Relaxed structures from a DFT study of these cases:
- a Si dangling bond (backed by three C) with N in place of the Si near the interface of SiO2 on the polar faces of 4H-SiC (model 3)
- a Si dangling bond (backed by three C) near the interface of SiO2 on the polar faces of 4H-SiC (model 3)

They can include metastable forms and reference structures, such as a clean host or a free molecule. Learned potentials proposed many of the starting structures, and made any amorphous part.

A periodic cell (C91H7NO62Si118, charge +2), relaxed in r2SCAN:
279
Lattice="11.0972 0 0 -0.4268 11.089 0 -0.2774 0.1456 26.3739" pbc="T T T"
C 4.123 4.497 0.595
C 3.273 7.486 0.584
C 0.036 0.051 0.738
C 8.03 0.787 0.661
C 5.029 1.526 0.687
C 1.962 2.175 0.734
C 10.13 3.01 0.718
C 7.135 3.763 0.666
C 1.157 5.217 0.733
C 6.311 6.708 0.749
C 5.507 9.645 0.667
C 9.297 5.965 0.781
C 0.333 8.171 0.778
C 8.507 8.98 0.806
C 2.416 10.416 0.827
Si 3.719 2.756 1.221
Si 9.765 1.262 1.26
Si 6.738 2.029 1.294
Si 0.721 3.498 1.325
Si 8.845 4.242 1.305
Si 5.849 4.981 1.289
Si 2.867 5.739 1.254
Si 8.026 7.202 1.327
Si 5.011 7.941 1.287
Si 4.193 10.886 1.27
Si -0.107 6.454 1.352
Si 2.025 8.653 1.363
Si 10.223 9.443 1.39
Si 7.171 10.184 1.353
Si 1.613 0.541 1.614
C 9.73 1.274 3.192
C 6.726 2.021 3.19
C 3.722 2.76 3.157
C 0.749 3.495 3.221
C 8.855 4.234 3.207
C 5.859 4.978 3.186
C 2.885 5.728 3.172
C -0.095 6.456 3.242
C 8.016 7.213 3.22
C 5.01 7.939 3.19
C 7.165 10.161 3.232
C 4.168 10.888 3.191
C 2.04 8.667 3.253
C 10.177 9.424 3.273
C 1.614 0.542 3.405
Si 6.301 0.298 3.834
Si 8.437 2.506 3.823
Si 5.437 3.254 3.807
Si 2.46 4 3.818
Si 10.564 4.733 3.845
Si 7.575 5.471 3.821
Si 4.585 6.213 3.819
Si 6.722 8.43 3.831
Si 3.746 9.168 3.847
Si 3.345 1.048 3.874
Si 0.309 1.792 3.896
Si 1.613 6.941 3.857
Si 9.725 7.693 3.859
Si 0.767 9.884 3.932
Si 8.878 10.651 3.856
C 6.301 0.294 5.735
C 8.437 2.507 5.73
C 5.442 3.254 5.718
C 2.463 3.999 5.732
C 10.574 4.734 5.749
C 7.578 5.47 5.728
C 4.589 6.214 5.726
C 6.723 8.425 5.735
C 3.331 1.045 5.77
C 0.322 1.786 5.784
C 1.615 6.949 5.76
C 9.722 7.691 5.76
C 3.744 9.173 5.752
C 0.765 9.9 5.813
C 8.87 10.646 5.756
Si 6.723 2.02 6.341
Si 8.864 4.236 6.341
Si 5.865 4.981 6.34
Si 8.008 7.196 6.342
Si 1.614 0.554 6.396
Si 9.714 1.282 6.372
Si 3.743 2.773 6.366
Si 0.761 3.511 6.377
Si 2.891 5.718 6.368
Si -0.092 6.46 6.365
Si 5.016 7.933 6.36
Si 2.048 8.669 6.395
Si 10.146 9.414 6.386
Si 7.155 10.149 6.351
Si 4.173 10.894 6.374
C 6.72 2.017 8.233
C 8.872 4.238 8.235
C 5.864 4.983 8.241
C 8.017 7.198 8.242
C 7.156 10.141 8.249
C 1.609 0.553 8.302
C 9.718 1.275 8.259
C 3.734 2.773 8.261
C 0.763 3.511 8.281
C 2.887 5.722 8.274
C -0.087 6.47 8.272
C 5.016 7.93 8.263
C 2.046 8.674 8.295
C 10.15 9.416 8.291
C 4.165 10.892 8.265
Si 7.154 3.748 8.833
Si 9.299 5.966 8.841
Si 10.993 0.054 8.913
Si 8.007 0.783 8.854
Si 5.004 1.536 8.874
Si 2.042 2.282 8.925
Si 10.15 2.996 8.872
Si 4.156 4.488 8.899
Si 1.185 5.236 8.903
Si 6.311 6.707 8.854
Si 3.314 7.436 8.921
Si 0.342 8.194 8.904
Si 8.44 8.919 8.873
Si 5.444 9.658 8.878
Si 2.463 10.403 8.915
C 8 0.769 10.734
C 7.159 3.752 10.705
C 4.991 1.538 10.767
C 2.039 2.29 10.849
C 10.148 2.981 10.761
C 4.149 4.498 10.811
C 1.173 5.246 10.83
C 9.319 5.968 10.753
C 6.333 6.714 10.758
C 3.312 7.435 10.843
C 0.352 8.206 10.844
C 8.455 8.909 10.805
C 5.444 9.652 10.77
C 2.458 10.408 10.819
C -0.54 11.14 10.846
Si 6.718 2.02 11.289
Si 8.873 4.222 11.308
Si 5.886 4.985 11.328
Si 8.049 7.171 11.339
Si 1.606 0.554 11.449
Si 9.665 1.275 11.424
Si 0.731 3.518 11.427
Si -0.1 6.489 11.382
Si 5.039 7.925 11.396
Si 10.151 9.409 11.429
Si 7.148 10.147 11.376
Si 4.174 10.896 11.401
Si 3.757 2.782 11.486
Si 2.87 5.714 11.496
Si 2.071 8.702 11.491
C 6.713 2.002 13.105
C 8.897 4.221 13.135
C 5.89 5.025 13.156
C 1.568 0.564 13.336
C 9.63 1.234 13.348
C 0.681 3.571 13.311
C 5.104 7.878 13.267
C 7.137 10.122 13.253
C 4.196 10.891 13.292
C -0.263 6.678 13.39
C 8.33 7.237 13.383
C 2.122 8.731 13.435
C 3.778 2.795 13.477
C 2.815 5.712 13.465
C 10.101 9.192 13.474
N 9.73 7.686 13.563
Si 6.324 0.342 13.793
Si 3.349 1.016 13.947
Si 0.223 1.804 13.856
Si 8.291 2.608 13.878
Si 5.656 3.31 13.914
Si 10.45 4.81 13.906
Si 7.587 5.229 13.947
Si 4.63 6.162 13.891
Si 6.83 8.383 13.852
Si 3.913 9.164 13.981
Si 8.764 10.584 14.008
Si 2.365 3.936 14.081
Si 1.608 7.067 14.076
Si 0.823 9.936 14.097
C 7.19 3.688 15.142
O 6.489 0.547 15.403
O 0.046 1.882 15.457
O 10.19 4.944 15.523
O 4.855 5.937 15.486
O 6.775 8.198 15.463
O 3.392 0.819 15.562
O 4.292 9.114 15.603
O 8.484 10.624 15.634
O 2.013 3.639 15.7
O 1.684 7.236 15.703
O 0.98 10.223 15.727
H 7.18 3.665 16.227
Si 0.962 2.653 16.542
Si 5.615 8.7 16.503
Si 7.149 11.084 16.475
Si 2.36 0.16 16.627
Si 10.482 4.917 17.129
Si 4.716 6.032 17.092
O 1.649 1.442 17.342
Si 1.84 6.775 17.265
O 6.355 9.912 17.275
O 7.96 1.179 17.471
O -0.085 3.431 17.491
O 0.608 5.835 17.54
O 3.172 5.912 17.47
O 5.272 7.5 17.517
O 5.49 4.822 17.789
O 2.688 10.522 17.829
O 9.296 5.549 18.023
O 1.805 7.869 18.441
Si 7.628 1.656 18.968
O 7.048 3.163 18.974
Si 5.732 4.074 19.207
O 10.492 7.663 19.438
Si 9.604 6.29 19.469
Si 2.572 10.528 19.454
O 4.476 3.147 19.624
O 6.555 0.665 19.683
O 9.02 1.616 19.788
Si 0.89 8.228 19.752
O 3.833 9.616 19.92
O 1.147 9.835 19.87
O 8.159 6.697 20.032
O 3.058 0.939 20.069
O 5.993 5.195 20.334
O 10.4 5.168 20.342
O 5.843 7.843 20.516
Si 3.855 2.17 20.772
Si 6.753 6.542 20.804
Si 4.768 8.929 21.052
O 1.337 7.61 21.188
Si 6.295 0.586 21.299
Si 9.067 1.691 21.398
O 5.04 1.526 21.67
O 2.938 3.05 21.762
O 9.416 3.189 21.844
Si 10.356 4.497 21.816
O 5.596 10.145 21.752
O 10.143 0.658 22.005
O 7.618 1.223 21.983
O 2.807 5.702 22.096
O 3.79 8.15 22.064
Si 2.459 7.273 22.309
O 0.7 4.149 22.428
O 7.088 6.372 22.383
Si 2.301 4.256 22.62
O 9.645 5.577 22.764
O 8.735 9.634 23.249
Si 8.256 5.995 23.426
Si 9.504 11.049 23.437
O 2.005 7.587 23.873
O -0.123 11.001 24.112
O 2.703 4.192 24.209
O 8.662 7.275 24.311
Si 8.055 8.737 24.413
O 9.041 0.826 24.467
O 7.787 4.905 24.498
O 6.448 8.615 24.521
O 5.284 4.135 24.6
O 7.145 2.427 24.656
O 3.951 9.118 24.688
O 5.961 11.103 24.658
O 4.086 6.411 24.758
Si 3.168 7.731 25.043
Si 3.92 4.825 25.093
Si 7.597 0.989 25.175
Si 6.764 3.877 25.18
Si 5.383 9.675 25.179
Si 0.815 0.387 25.552
O 1.375 1.961 25.703
O 8.543 9.436 25.785
O 1.757 10.566 25.789
H 4.758 1.654 25.961
H 9.885 3.181 25.992
H 0.826 5.356 26.008
H 6.051 6.855 26.027
H 9.052 6.129 26.065
H 0.054 8.328 26.053

A periodic cell (C91H7NO62Si118, charge +3, net moment 1 μB), relaxed in r2SCAN:
279
Lattice="11.0972 0 0 -0.4268 11.089 0 -0.2774 0.1456 26.3739" pbc="T T T"
C 4.127 4.503 0.59
C 3.274 7.497 0.58
C 0.027 0.044 0.735
C 8.028 0.785 0.658
C 5.034 1.531 0.68
C 1.977 2.149 0.708
C 10.133 3.002 0.714
C 7.139 3.764 0.662
C 1.164 5.206 0.728
C 6.31 6.709 0.745
C 5.508 9.647 0.665
C 9.299 5.963 0.776
C 0.332 8.17 0.769
C 8.502 8.976 0.798
C 2.423 10.44 0.801
Si 3.733 2.767 1.221
Si 9.75 1.261 1.266
Si 6.743 2.033 1.292
Si 0.708 3.501 1.337
Si 8.843 4.243 1.306
Si 5.853 4.983 1.288
Si 2.871 5.742 1.256
Si 8.024 7.2 1.325
Si 5.013 7.944 1.288
Si 4.209 10.892 1.273
Si -0.11 6.448 1.352
Si 2.015 8.645 1.366
Si 10.211 9.432 1.392
Si 7.17 10.183 1.354
Si 1.581 0.531 1.629
C 9.728 1.272 3.191
C 6.726 2.021 3.187
C 3.72 2.76 3.151
C 0.751 3.49 3.218
C 8.857 4.232 3.204
C 5.859 4.978 3.184
C 2.885 5.73 3.169
C -0.094 6.455 3.237
C 8.015 7.212 3.217
C 5.009 7.94 3.188
C 2.039 8.674 3.245
C 7.164 10.16 3.23
C 4.167 10.89 3.187
C 10.175 9.422 3.27
C 1.61 0.541 3.407
Si 6.302 0.299 3.835
Si 8.435 2.506 3.825
Si 5.438 3.255 3.808
Si 2.463 4.002 3.82
Si 10.562 4.734 3.848
Si 7.574 5.471 3.823
Si 4.586 6.214 3.821
Si 6.722 8.429 3.833
Si 3.748 9.17 3.848
Si 3.347 1.05 3.874
Si 0.302 1.791 3.904
Si 1.612 6.941 3.857
Si 9.722 7.69 3.862
Si 0.761 9.881 3.939
Si 8.873 10.649 3.859
C 6.299 0.294 5.733
C 8.436 2.507 5.729
C 5.44 3.254 5.715
C 2.462 3.999 5.729
C 10.574 4.734 5.746
C 7.577 5.469 5.726
C 4.588 6.215 5.725
C 6.722 8.425 5.734
C 3.743 9.173 5.749
C 3.329 1.046 5.766
C 0.32 1.786 5.784
C 1.615 6.951 5.756
C 9.721 7.691 5.758
C 0.763 9.9 5.813
C 8.869 10.645 5.756
Si 6.721 2.02 6.342
Si 8.863 4.236 6.342
Si 5.864 4.98 6.341
Si 8.006 7.195 6.343
Si 1.613 0.554 6.399
Si 9.712 1.281 6.375
Si 3.742 2.774 6.368
Si 0.761 3.512 6.38
Si 2.891 5.718 6.369
Si -0.093 6.46 6.366
Si 5.016 7.933 6.361
Si 2.048 8.669 6.397
Si 10.144 9.413 6.389
Si 7.153 10.148 6.353
Si 4.172 10.895 6.375
C 6.719 2.017 8.232
C 8.871 4.238 8.235
C 5.862 4.983 8.24
C 8.015 7.198 8.242
C 7.154 10.142 8.248
C 1.608 0.554 8.302
C 9.717 1.275 8.259
C 3.733 2.774 8.26
C 0.763 3.512 8.28
C 2.885 5.723 8.273
C -0.088 6.47 8.272
C 5.014 7.931 8.262
C 2.045 8.675 8.294
C 10.149 9.416 8.292
C 4.164 10.892 8.264
Si 7.152 3.748 8.833
Si 9.298 5.965 8.838
Si 10.992 0.055 8.914
Si 8.006 0.784 8.856
Si 5.003 1.536 8.875
Si 2.042 2.283 8.928
Si 10.149 2.996 8.874
Si 4.154 4.489 8.9
Si 1.184 5.236 8.904
Si 6.309 6.707 8.852
Si 3.313 7.436 8.923
Si 0.342 8.194 8.903
Si 8.438 8.92 8.871
Si 5.442 9.659 8.879
Si 2.463 10.404 8.917
C 7.999 0.771 10.733
C 7.157 3.752 10.704
C 4.989 1.539 10.767
C 2.037 2.291 10.849
C 10.148 2.981 10.761
C 4.148 4.499 10.812
C 1.172 5.247 10.832
C 9.318 5.968 10.756
C 6.33 6.715 10.759
C 3.311 7.436 10.843
C 0.352 8.207 10.844
C 8.454 8.912 10.807
C 5.443 9.653 10.769
C 2.458 10.409 10.819
C -0.54 11.14 10.848
Si 6.716 2.02 11.29
Si 8.87 4.219 11.309
Si 5.885 4.984 11.33
Si 8.045 7.173 11.316
Si 9.663 1.276 11.426
Si 0.73 3.518 11.43
Si -0.1 6.49 11.374
Si 5.037 7.928 11.397
Si 10.152 9.409 11.421
Si 7.144 10.151 11.377
Si 4.174 10.898 11.404
Si 1.606 0.555 11.452
Si 3.756 2.783 11.489
Si 2.87 5.716 11.499
Si 2.074 8.704 11.493
C 6.711 2.002 13.105
C 8.893 4.217 13.135
C 5.89 5.024 13.158
C 1.568 0.565 13.337
C 9.63 1.233 13.347
C 0.679 3.573 13.312
C 5.106 7.878 13.265
C 7.136 10.126 13.251
C 4.196 10.892 13.294
C -0.271 6.685 13.396
C 8.349 7.249 13.4
C 2.125 8.733 13.435
C 3.776 2.796 13.479
C 2.815 5.714 13.466
C 10.099 9.187 13.479
N 9.728 7.687 13.555
Si 6.322 0.344 13.798
Si 0.223 1.804 13.859
Si 8.29 2.602 13.879
Si 5.652 3.308 13.916
Si 10.446 4.804 13.909
Si 4.63 6.163 13.895
Si 6.828 8.392 13.851
Si 3.349 1.017 13.952
Si 7.582 5.211 13.954
Si 3.917 9.166 13.984
Si 8.761 10.586 14.01
Si 2.364 3.937 14.086
Si 1.614 7.072 14.08
Si 0.831 9.938 14.101
C 7.187 3.677 15.146
O 6.496 0.548 15.405
O 0.043 1.883 15.458
O 10.187 4.95 15.521
O 4.858 5.934 15.487
O 6.78 8.191 15.459
O 3.391 0.818 15.565
O 4.299 9.113 15.602
O 8.488 10.619 15.633
O 2.01 3.639 15.701
O 1.683 7.24 15.704
O 0.98 10.225 15.728
H 7.175 3.65 16.232
Si 0.958 2.654 16.546
Si 5.62 8.696 16.505
Si 7.155 11.082 16.479
Si 2.359 0.162 16.633
Si 10.478 4.921 17.131
Si 4.716 6.03 17.095
O 1.646 1.443 17.344
Si 1.84 6.777 17.267
O 6.363 9.907 17.273
O 7.97 1.176 17.472
O -0.092 3.434 17.489
O 0.605 5.838 17.535
O 3.171 5.913 17.466
O 5.275 7.497 17.517
O 5.489 4.819 17.789
O 2.686 10.522 17.833
O 9.291 5.553 18.021
O 1.805 7.87 18.442
Si 7.635 1.657 18.967
O 7.05 3.161 18.968
Si 5.733 4.071 19.206
O 10.49 7.663 19.439
Si 9.602 6.292 19.469
Si 2.573 10.528 19.458
O 4.478 3.143 19.624
O 6.566 0.663 19.685
O 9.026 1.627 19.789
Si 0.887 8.229 19.752
O 3.836 9.615 19.921
O 1.149 9.834 19.877
O 8.159 6.697 20.038
O 3.06 0.937 20.076
O 5.994 5.189 20.336
O 10.399 5.165 20.338
O 5.838 7.837 20.522
Si 3.861 2.168 20.773
Si 6.752 6.537 20.805
Si 4.769 8.93 21.053
O 1.335 7.605 21.187
Si 6.302 0.584 21.299
Si 9.07 1.698 21.397
O 5.048 1.526 21.67
O 2.947 3.049 21.767
Si 10.36 4.5 21.812
O 5.6 10.143 21.755
O 9.421 3.191 21.857
O 10.15 0.663 22.005
O 7.627 1.217 21.989
O 2.817 5.705 22.103
O 3.787 8.159 22.073
Si 2.459 7.275 22.303
O 0.705 4.153 22.427
O 7.088 6.368 22.387
Si 2.306 4.257 22.614
O 9.655 5.585 22.763
O 8.723 9.632 23.244
Si 8.262 5.994 23.42
Si 9.494 11.044 23.424
O 2.003 7.587 23.873
O -0.129 10.982 24.111
O 2.703 4.193 24.21
O 8.659 7.272 24.316
Si 8.048 8.732 24.407
O 9.052 0.822 24.475
O 7.804 4.9 24.498
O 6.441 8.611 24.524
O 5.291 4.139 24.598
O 7.149 2.426 24.656
O 3.941 9.131 24.695
O 5.963 11.104 24.657
O 4.094 6.416 24.762
Si 3.171 7.732 25.031
Si 3.925 4.828 25.083
Si 7.6 0.988 25.168
Si 6.772 3.879 25.172
Si 5.381 9.678 25.172
Si 0.777 0.377 25.549
O 1.402 1.946 25.716
O 8.54 9.433 25.781
O 1.777 10.626 25.799
H 4.766 1.658 25.955
H 9.885 3.178 25.989
H 0.833 5.343 26.002
H 6.051 6.856 26.023
H 0.047 8.32 26.044
H 9.051 6.126 26.06

A periodic cell (C91H7NO62Si118, charge +4), relaxed in r2SCAN:
279
Lattice="11.0972 0 0 -0.4268 11.089 0 -0.2774 0.1456 26.3739" pbc="T T T"
C 4.126 4.507 0.584
C 3.275 7.503 0.573
C 0.027 0.042 0.727
C 8.026 0.786 0.652
C 5.032 1.534 0.672
C 1.982 2.136 0.69
C 10.135 3.002 0.707
C 7.137 3.765 0.655
C 1.166 5.206 0.719
C 6.308 6.711 0.738
C 5.508 9.649 0.659
C 9.299 5.964 0.767
C 0.331 8.169 0.76
C 8.503 8.974 0.781
C 2.427 10.445 0.783
Si 3.734 2.777 1.22
Si 9.742 1.262 1.265
Si 6.741 2.038 1.289
Si 0.698 3.512 1.34
Si 8.836 4.248 1.303
Si 5.85 4.987 1.285
Si 2.87 5.749 1.256
Si 8.017 7.203 1.321
Si 5.01 7.95 1.285
Si 4.208 10.899 1.273
Si -0.116 6.452 1.35
Si 2.009 8.647 1.366
Si 10.205 9.433 1.391
Si 7.164 10.189 1.351
Si 1.567 0.533 1.63
C 3.719 2.76 3.145
C 9.73 1.271 3.186
C 6.726 2.02 3.182
C 0.755 3.488 3.212
C 8.859 4.232 3.198
C 5.859 4.979 3.179
C 2.886 5.733 3.165
C -0.092 6.455 3.231
C 8.017 7.212 3.21
C 5.01 7.941 3.184
C 2.04 8.676 3.241
C 7.167 10.158 3.224
C 4.168 10.891 3.184
C 10.176 9.422 3.265
C 1.612 0.54 3.402
Si 6.301 0.299 3.836
Si 8.432 2.508 3.828
Si 5.439 3.258 3.81
Si 2.465 4.006 3.825
Si 7.572 5.473 3.826
Si 4.586 6.217 3.823
Si 6.72 8.43 3.836
Si 3.748 9.171 3.85
Si 3.348 1.051 3.877
Si 0.299 1.792 3.908
Si 10.558 4.737 3.851
Si 1.611 6.943 3.861
Si 9.719 7.691 3.865
Si 0.759 9.881 3.944
Si 8.871 10.65 3.863
C 6.301 0.292 5.729
C 8.437 2.506 5.726
C 5.441 3.253 5.711
C 2.464 4 5.728
C 10.575 4.734 5.742
C 7.579 5.469 5.723
C 4.589 6.214 5.722
C 6.723 8.424 5.732
C 3.744 9.172 5.746
C 3.33 1.046 5.764
C 0.322 1.786 5.782
C 1.615 6.952 5.753
C 9.722 7.69 5.755
C 0.764 9.9 5.812
C 8.87 10.643 5.754
Si 6.723 2.017 6.346
Si 8.864 4.234 6.347
Si 5.866 4.979 6.346
Si 8.008 7.194 6.35
Si 1.616 0.552 6.406
Si 9.714 1.279 6.381
Si 3.744 2.772 6.373
Si 0.763 3.511 6.387
Si 2.894 5.718 6.375
Si -0.09 6.46 6.372
Si 5.018 7.933 6.366
Si 2.051 8.668 6.403
Si 10.146 9.411 6.397
Si 7.155 10.146 6.359
Si 4.174 10.893 6.379
C 6.72 2.016 8.229
C 8.872 4.237 8.233
C 5.863 4.982 8.239
C 8.017 7.197 8.242
C 7.155 10.141 8.248
C 1.608 0.553 8.302
C 9.719 1.274 8.258
C 3.734 2.774 8.26
C 0.764 3.511 8.28
C 2.886 5.723 8.272
C -0.087 6.469 8.271
C 5.015 7.931 8.261
C 2.046 8.674 8.293
C 10.149 9.415 8.292
C 4.165 10.892 8.262
Si 7.153 3.747 8.837
Si 9.3 5.964 8.845
Si 10.994 0.053 8.921
Si 8.007 0.782 8.86
Si 5.004 1.535 8.88
Si 2.043 2.281 8.934
Si 10.15 2.995 8.879
Si 4.156 4.488 8.905
Si 1.186 5.235 8.91
Si 6.311 6.706 8.858
Si 3.315 7.436 8.929
Si 0.344 8.193 8.91
Si 8.44 8.918 8.879
Si 5.444 9.658 8.884
Si 2.464 10.403 8.922
C 8 0.77 10.733
C 7.158 3.751 10.703
C 4.99 1.538 10.767
C 2.038 2.29 10.849
C 10.148 2.98 10.761
C 4.148 4.499 10.812
C 1.173 5.246 10.832
C 9.318 5.967 10.756
C 6.332 6.714 10.76
C 3.312 7.435 10.843
C 0.353 8.206 10.845
C 8.455 8.91 10.807
C 5.444 9.652 10.77
C 2.459 10.409 10.819
C -0.539 11.139 10.848
Si 6.716 2.02 11.294
Si 8.871 4.218 11.314
Si 5.885 4.983 11.334
Si 8.046 7.171 11.323
Si 9.664 1.275 11.431
Si 0.73 3.518 11.435
Si -0.1 6.489 11.378
Si 5.038 7.927 11.402
Si 10.152 9.408 11.427
Si 7.145 10.149 11.382
Si 4.174 10.897 11.409
Si 1.607 0.554 11.457
Si 3.757 2.783 11.495
Si 2.871 5.715 11.505
Si 2.075 8.703 11.498
C 6.712 2.001 13.107
C 8.893 4.215 13.137
C 5.891 5.023 13.159
C 1.569 0.564 13.339
C 9.631 1.232 13.349
C 0.679 3.572 13.313
C 5.107 7.877 13.267
C 7.137 10.126 13.253
C 4.196 10.892 13.295
C -0.272 6.685 13.396
C 8.351 7.25 13.399
C 2.126 8.733 13.435
C 3.777 2.796 13.479
C 2.815 5.713 13.466
C 10.1 9.186 13.48
N 9.728 7.687 13.55
Si 6.323 0.343 13.802
Si 0.224 1.804 13.864
Si 8.29 2.6 13.884
Si 5.651 3.306 13.92
Si 10.445 4.802 13.912
Si 4.631 6.162 13.9
Si 6.828 8.393 13.855
Si 3.349 1.017 13.957
Si 7.581 5.206 13.96
Si 3.918 9.165 13.989
Si 8.761 10.585 14.014
Si 2.363 3.936 14.09
Si 1.615 7.073 14.083
Si 0.834 9.938 14.106
C 7.186 3.674 15.149
O 6.498 0.547 15.406
O 0.042 1.884 15.461
O 10.184 4.95 15.521
O 4.86 5.93 15.489
O 6.781 8.188 15.461
O 3.393 0.817 15.567
O 4.301 9.111 15.603
O 8.488 10.618 15.634
O 2.009 3.639 15.702
O 1.682 7.241 15.703
O 0.982 10.225 15.729
H 7.173 3.645 16.235
Si 5.622 8.693 16.51
Si 7.156 11.08 16.483
Si 2.36 0.162 16.638
Si 0.957 2.655 16.551
Si 10.475 4.922 17.133
Si 4.715 6.027 17.098
O 1.647 1.444 17.346
Si 1.838 6.777 17.268
O 6.364 9.904 17.275
O 7.971 1.176 17.472
O -0.094 3.435 17.491
O 0.601 5.842 17.533
O 3.168 5.912 17.464
O 5.276 7.494 17.519
O 5.485 4.816 17.792
O 2.687 10.523 17.837
O 9.287 5.554 18.021
O 1.804 7.873 18.441
Si 7.633 1.657 18.966
O 7.045 3.159 18.971
Si 5.73 4.069 19.21
O 10.487 7.665 19.437
Si 9.598 6.295 19.466
Si 2.571 10.528 19.462
O 4.474 3.144 19.631
O 6.571 0.658 19.688
Si 0.883 8.231 19.747
O 9.025 1.631 19.788
O 3.833 9.615 19.927
O 1.146 9.835 19.879
O 8.157 6.7 20.04
O 3.059 0.935 20.084
O 5.994 5.187 20.341
O 10.395 5.168 20.338
O 5.833 7.836 20.523
Si 3.863 2.164 20.777
Si 6.749 6.538 20.8
Si 4.766 8.93 21.055
O 1.332 7.603 21.183
Si 6.304 0.579 21.3
Si 9.068 1.702 21.393
O 5.053 1.525 21.674
O 2.952 3.042 21.781
Si 10.358 4.5 21.808
O 5.599 10.14 21.764
O 9.413 3.195 21.862
O 10.157 0.674 22.003
O 7.633 1.206 21.995
O 2.818 5.703 22.106
O 3.786 8.158 22.08
Si 2.457 7.273 22.292
O 0.702 4.149 22.425
O 7.087 6.374 22.387
Si 2.301 4.255 22.608
O 9.66 5.583 22.77
O 8.717 9.635 23.237
Si 8.265 5.997 23.412
Si 9.493 11.044 23.409
O 2 7.583 23.871
O -0.129 10.969 24.104
O 2.693 4.198 24.214
O 8.66 7.273 24.317
Si 8.045 8.73 24.393
O 9.063 0.814 24.482
O 7.799 4.914 24.503
O 6.439 8.614 24.526
O 5.285 4.13 24.598
O 7.162 2.432 24.651
O 3.934 9.139 24.695
O 5.962 11.111 24.655
O 4.102 6.42 24.765
Si 3.172 7.733 25.014
Si 3.922 4.831 25.069
Si 7.605 0.991 25.154
Si 6.772 3.883 25.158
Si 5.378 9.684 25.159
Si 0.772 0.369 25.536
O 1.413 1.938 25.717
O 8.54 9.429 25.776
O 1.787 10.641 25.794
H 4.765 1.662 25.946
H 9.887 3.178 25.982
H 0.835 5.341 25.994
H 6.049 6.858 26.016
H 0.045 8.32 26.035
H 9.048 6.131 26.051
